Calculated properties

triclinic LiTeBr₄ (P-1) was studied in r²SCAN+rVV10, where its calculated bandgap energy equals 1.56 eV.
Within DFT (r2SCAN), the (001) surface of Gd2Tl3Sn3 (Pmmm) is found to have a surface energy σ of 0.56 J m-2.